clean Si0.75Ge0.25(001)-2×1, strained to the lattice of Si (−1.0%), reaction GeH4(g) → GeH3* + H* (dissociative adsorption; GeH3 goes to the Ge atom and H to the Si atom) at the two atoms of one dimer (bare Si and bare Ge), 2.36 nm² cell by HSE06-D3(BJ)//r²SCAN+rVV10 (remark: not checked against measurements; one random arrangement of the alloy) => ΔE_ads before reaction (negative if bound) -0.60 eV, E(product, best site found) − E(separated reactants) -2.11 eV
the gas-phase dissociation GeH2Et → GeHEt + H by ωB97M-V//ωB97X-D3(BJ) (remark: not checked against measurements) => bond dissociation energy D_0 2.31 eV
gaseous InMe2⁺, singlet, cation of: dimethylindium by ωB97X-D3(BJ) => distance from the indium centre to a ligand carbon atom 2.081 Å, angle C-In-C 180 °
cubic gallium arsenide, Ni dopant on a Ga site (NiGa), net magnetization 2 μB (q = -1), 1 μB (q = -2) by DD-r²SCAN (remark: such values missed their lab check) => relaxation energy in charge state -1, from the equilibrium geometry of charge state -2 0.14 eV, electron–phonon coupling strength (Huang–Rhys factor) in charge state -1, from the geometry of charge state -2 9.4, effective phonon energy at charge -1, -1/-2 configuration coordinate 14 meV, relaxation energy in charge state -2, from the equilibrium geometry of charge state -1 0.13 eV, electron–phonon coupling strength (Huang–Rhys factor) in charge state -2, from the geometry of charge state -1 9.0, effective phonon energy at charge -2, -1/-2 configuration coordinate 14 meV